Calculated properties

ωB97M-V//PBE0-D3(BJ) run on gaseous WOF4, at 10 Pa with 100 Pa N2 as the bath gas (remark: not checked against measurements) finished: base-10 logarithm of the equilibrium fraction of formula units that are monomeric at 100 °C = 0.0, base-10 logarithm of the equilibrium fraction of formula units that are monomeric at 200 °C = 0.0, base-10 logarithm of the equilibrium fraction of formula units that are monomeric at 300 °C = 0.0, base-10 logarithm of the equilibrium fraction of formula units that are monomeric at 400 °C = 0.0
ωB97M-V//PBE0-D3(BJ) run on gaseous HfBr4, 10 Pa in 100 Pa of N2 (remark: not checked against measurements) finished: base-10 logarithm of the equilibrium fraction of formula units that are monomeric at 100 °C = 0.0, base-10 logarithm of the equilibrium fraction of formula units that are monomeric at 200 °C = 0.0, base-10 logarithm of the equilibrium fraction of formula units that are monomeric at 300 °C = 0.0, base-10 logarithm of the equilibrium fraction of formula units that are monomeric at 400 °C = 0.0
CCSD(T)//PBE0-D3(BJ) run on gaseous MoOCl4, 10 Pa in 100 Pa of N2 (remark: not checked against measurements) finished: base-10 logarithm of the equilibrium fraction of formula units that are monomeric at 100 °C = 0.0, base-10 logarithm of the equilibrium fraction of formula units that are monomeric at 200 °C = 0.0, base-10 logarithm of the equilibrium fraction of formula units that are monomeric at 300 °C = 0.0, base-10 logarithm of the equilibrium fraction of formula units that are monomeric at 400 °C = 0.0
r2SCAN-D4//PBE0-D3(BJ) run on gaseous ZrF4, 10 Pa in 100 Pa of N2 (remark: not checked against measurements) finished: base-10 logarithm of the equilibrium fraction of formula units that are monomeric at 100 °C = -1.0, base-10 logarithm of the equilibrium fraction of formula units that are monomeric at 200 °C = 0.0, base-10 logarithm of the equilibrium fraction of formula units that are monomeric at 300 °C = 0.0, base-10 logarithm of the equilibrium fraction of formula units that are monomeric at 400 °C = 0.0
ωB97M(2)//PBE0-D3(BJ) run on gaseous Al(CH3)3, 10 Pa in 100 Pa of N2 (remark: not checked against measurements) finished: base-10 logarithm of the equilibrium fraction of formula units that are monomeric at 100 °C = 0.0, base-10 logarithm of the equilibrium fraction of formula units that are monomeric at 200 °C = 0.0, base-10 logarithm of the equilibrium fraction of formula units that are monomeric at 300 °C = 0.0, base-10 logarithm of the equilibrium fraction of formula units that are monomeric at 400 °C = 0.0
PBE0-D3(BJ) run on gaseous MoOCl3, at 10 Pa with 100 Pa N2 as the bath gas (remark: not checked against measurements; a ground state's spin is unsure) finished: base-10 logarithm of the equilibrium fraction of formula units that are monomeric at 100 °C = -0.4, base-10 logarithm of the equilibrium fraction of formula units that are monomeric at 200 °C = 0.0, base-10 logarithm of the equilibrium fraction of formula units that are monomeric at 300 °C = 0.0, base-10 logarithm of the equilibrium fraction of formula units that are monomeric at 400 °C = 0.0
r2SCAN-D4//PBE0-D3(BJ) run on gaseous HfCl4, at 10 Pa with 100 Pa N2 as the bath gas (remark: not checked against measurements) finished: base-10 logarithm of the equilibrium fraction of formula units that are monomeric at 100 °C = 0.0, base-10 logarithm of the equilibrium fraction of formula units that are monomeric at 200 °C = 0.0, base-10 logarithm of the equilibrium fraction of formula units that are monomeric at 300 °C = 0.0, base-10 logarithm of the equilibrium fraction of formula units that are monomeric at 400 °C = 0.0